Computed values

* isolated slab with 6 metal-atom layers built from bulk P21/c ZrO₂ in the (-111) orientation, with 2 H2O taken up on each face, doped with 2 La for Zr and 1 O vacancy per 44 Å² cell, dopants in the second cation layer: r²SCAN+rVV10 (remark: not checked against measurements; sensitive to the arrangement of H) change in vacuum-level offset upon doping (face nearer the dopants minus far face) -0.41 eV
* substrate-free Hf₀.₅Zr₀.₅O₂ film with a thickness of 6 cation layers, cut parallel to the (001) plane of the polar Pca21 crystal, polar axis c, Hf and Zr in alternate planes, 1×2 cell, with 2 × (OH⁻ added on the positive face and H⁺ added on the negative face), doped with 2 Sc for Hf and 1 O vacancy per 53 Å² cell, dopants in the middle layers: PBEsol on r²SCAN+rVV10 geometries (remark: not checked against measurements; includes a rearrangement of a face; sensitive to the arrangement of H; its sign can depend on which middle layer the dopants took) change in vacuum-level offset upon doping (positive-polarization face minus negative-polarization face) -1.19 eV
* a free-standing (010) film of 6 cation layers cut from polar orthorhombic (Pca21) HfO2, polar axis c, 2×1 cell, bare, doped with 2 Al for Hf and 1 O vacancy per 53 Å² cell, dopants in the middle layers: PBEsol on r²SCAN+rVV10 geometries (remark: not checked against measurements; the doped film is only metastable; its sign can depend on which middle layer the dopants took) doping-induced change in the vacuum-level step (face with the higher undoped vacuum level minus face with the lower) 0.23 eV
* substrate-free Hf₀.₅Zr₀.₅O₂ film with a thickness of 6 cation layers, cut parallel to the (111) plane of the polar Pca21 crystal, polar axis c, Hf and Zr in alternate planes, with 1 × (OH⁻ added on the positive face and H⁺ added on the negative face), doped with 1 La for Hf and 1 interstitial H per 45 Å² cell, dopants in the outermost cation layer at the polarization's negative face: r²SCAN on r²SCAN+rVV10 geometries (remark: not checked against measurements; sensitive to the arrangement of H) change in vacuum-level offset upon doping (positive-polarization face minus negative-polarization face) 1.01 eV
* substrate-free ZrO₂ film with a thickness of 6 cation layers, cut parallel to the (001) plane of the polar Pca21 crystal, polar axis c, 1×2 cell, with 2 × (OH⁻ added on the positive face and H⁺ added on the negative face), doped with 1 Ce for Zr per 53 Å² cell, dopants in the middle layers: LDA on r²SCAN+rVV10 geometries (remark: not checked against measurements; sensitive to the arrangement of H; its sign can depend on which middle layer the dopants took) change in vacuum-level offset upon doping (positive-polarization face minus negative-polarization face) 0.20 eV
* substrate-free Hf₀.₅Zr₀.₅O₂ film with a thickness of 6 cation layers, cut parallel to the (111) plane of the polar Pca21 crystal, polar axis c, Hf and Zr in alternate planes, with 1 × (OH⁻ added on the positive face and H⁺ added on the negative face), doped with 1 Sr for Hf and 1 O vacancy per 45 Å² cell, dopants in the outermost cation layer at the polarization's negative face: LDA on r²SCAN+rVV10 geometries (remark: not checked against measurements; includes a lasting rearrangement of the host; sensitive to the arrangement of H) change in vacuum-level offset upon doping (positive-polarization face minus negative-polarization face) 0.76 eV
* substrate-free Hf₀.₅Zr₀.₅O₂ film with a thickness of 6 cation layers, cut parallel to the (001) plane of the polar Pca21 crystal, polar axis c, Hf and Zr in alternate planes, 1×2 cell, with 2 × (OH⁻ added on the positive face and H⁺ added on the negative face), doped with 2 Ga for Hf and 1 O vacancy per 53 Å² cell, dopants in the outermost cation layer at the polarization's positive face: r²SCAN+rVV10 (remark: not checked against measurements; sensitive to the arrangement of H) change in vacuum-level offset upon doping (positive-polarization face minus negative-polarization face) 0.10 eV
* substrate-free Hf₀.₅Zr₀.₅O₂ film with a thickness of 6 cation layers, cut parallel to the (111) plane of the polar Pca21 crystal, polar axis c, Hf and Zr in alternate planes, with 1 × (OH⁻ added on the positive face and H⁺ added on the negative face), doped with 2 N for O and 1 O vacancy per 45 Å² cell, dopants in the outermost cation layer at the polarization's negative face: LDA on r²SCAN+rVV10 geometries (remark: not checked against measurements; includes a lasting rearrangement of the host; sensitive to the arrangement of H) change in vacuum-level offset upon doping (positive-polarization face minus negative-polarization face) -0.26 eV
* free-standing ZrO₂ slab (parent phase: tetragonal P42/nmc, orientation: (101), cation layers: 6), indexed on a 3.6 × 3.6 × 5.2 Å cell, with 2 H2O taken up on each face, doped with 1 Sr for Zr and 1 O vacancy per 45 Å² cell, dopants in the outermost cation layer: LDA on r²SCAN+rVV10 geometries (remark: not checked against measurements; sensitive to the arrangement of H) change in vacuum-level offset upon doping (face nearer the dopants minus far face) -1.08 eV
* a free-standing (101) film of 6 cation layers cut from tetragonal (P42/nmc) HfO2, indexed on a 3.6 × 3.6 × 5.2 Å cell, with 2 H2O taken up on each face, doped with 2 Y for Hf and 1 O vacancy per 45 Å² cell, dopants in the second cation layer at the face with the lower vacuum level before doping: PBEsol on r²SCAN+rVV10 geometries (remark: not checked against measurements; sensitive to the arrangement of H) doping-induced change in the vacuum-level step (face with the higher undoped vacuum level minus face with the lower) 1.14 eV
* substrate-free ZrO₂ film with a thickness of 6 cation layers, cut parallel to the (001) plane of the polar Pca21 crystal, polar axis c, 1×2 cell, with 2 × (OH⁻ added on the positive face and H⁺ added on the negative face), doped with 1 Sn for Zr per 53 Å² cell, dopants in the middle layers: r²SCAN on r²SCAN+rVV10 geometries (remark: not checked against measurements; sensitive to the arrangement of H; its sign can depend on which middle layer the dopants took) change in vacuum-level offset upon doping (positive-polarization face minus negative-polarization face) 0.13 eV
* isolated slab with 6 metal-atom layers built from bulk P21/c HfO₂ in the (-111) orientation, with 2 H2O taken up on each face, doped with 1 La for Hf and 1 interstitial H per 44 Å² cell, dopants in the second cation layer: r²SCAN+rVV10 (remark: not checked against measurements; sensitive to the arrangement of H) change in vacuum-level offset upon doping (face nearer the dopants minus far face) -0.25 eV
* 7-cation-layer free-standing (0001) slab of hexagonal wurtzite ZnO (P63mc), 2×2 cell, with 2 × (OH⁻ added on the positive face and H⁺ added on the negative face), doped with 1 In for Zn and 1 N for O per 36 Å² cell, dopants in the middle layers: r²SCAN+rVV10 (remark: not checked against measurements; sensitive to the arrangement of H; its sign can depend on which middle layer the dopants took) change in vacuum-level offset upon doping (positive-polarization face minus negative-polarization face) -0.44 eV
* isolated slab with 6 metal-atom layers built from bulk P21/c ZrO₂ in the (-111) orientation, with 2 H2O taken up on each face, doped with 2 Y for Zr and 1 O vacancy per 44 Å² cell, dopants in the outermost cation layer: LDA on r²SCAN+rVV10 geometries (remark: not checked against measurements; sensitive to the arrangement of H) change in vacuum-level offset upon doping (face nearer the dopants minus far face) -1.41 eV
* substrate-free HfO₂ film with a thickness of 6 cation layers, cut parallel to the (001) plane of the polar Pca21 crystal, polar axis c, 1×2 cell, with 2 × (OH⁻ added on the positive face and H⁺ added on the negative face), doped with 2 Lu for Hf and 1 O vacancy per 52 Å² cell, dopants in the outermost cation layer at the polarization's negative face: r²SCAN on r²SCAN+rVV10 geometries (remark: not checked against measurements; sensitive to the arrangement of H) change in vacuum-level offset upon doping (positive-polarization face minus negative-polarization face) -0.94 eV